When MgAu2In2 [Pmmn] is calculated with r²SCAN, the net spin moment is 0.0 Bohr magnetons per atom.